First-principles data

W5Ti3 (space group No. 12), V_W^0 (next to 2 Ti and 12 W), 24-atom simulation cell
functional: r²SCAN
density of states within about 0.4 eV of the Fermi level: 1.060 states/eV per atom

Fe7Ir (space group P4/mmm), Mn substituting for Ir, 1 in 4
functional: r2SCAN+rVV10
density of states within about 0.4 eV of the Fermi level: 0.659 states/eV per atom
spin polarisation near the Fermi level: -45.45 %
net spin moment of the cell: 81.52 μB
largest spin moment on one atom: 3.450 μB